Computed values

Task: estimate the GGA-PBEsol result for IrLa₄S₂Se (space group P2/m, #10) (-1.2% uniaxial strain parallel to [001]).
Answer: volume 25.6 Å³ per atom

Task: estimate the GGA-PBEsol result for CdZnS2 (space group P3m1).
Answer: calculated smallest direct gap 1.282 eV

Task: estimate the r²SCAN result for EuPd₄Sn₄Sr (space group P4mm, #99).
Answer: volume 23.0 Å³ per atom

Q: What does HSE give for S₅Sn₆ (space group C2/m, #12) (remark: doubtful: it includes the strain energy of another functional's geometry)?
A: The formation energy is -0.21 eV per atom.